Computed values

clean Si(001)-2×1, band of the symmetric B-H stretch of BH2 bonded to Si (one mode per cell) at the reacting site after the step BH3(g) → BH2* + H* (at the two atoms of one dimer (bare Si and bare Si)), 2.4 nm² cell
functional: r2SCAN+rVV10
remark: the product may have lower forms
mean length of the stretching bonds: 1.194 Å
Cartesian force constant between the bond's two atoms (along the bond): 22.2 eV/Å²